[r2SCAN+U] iron(II) chromate (No. 109): shear modulus G = 94 GPa, tensile modulus = 248 GPa
[r2SCAN] La2Fe4Ge3Si (Amm2): shear modulus G = 56 GPa, tensile modulus = 141 GPa
[r2SCAN+U] Mn₂FeMoO₆ (No. 1): shear modulus G = 62 GPa, tensile modulus = 165 GPa
[r2SCAN] Ta₄CuC₃ (No. 194): shear modulus G = 109 GPa, tensile modulus = 286 GPa